Calculated properties

Task: estimate the r²SCAN result for La4RhGe (space group C2/c).
Answer: cell volume per atom 29.4 Å^3/atom